Calculated properties

BaZn₂O₃ (space group Cmc2₁), (310) facet / r2SCAN meta-GGA / surface energy: 0.90 J/m2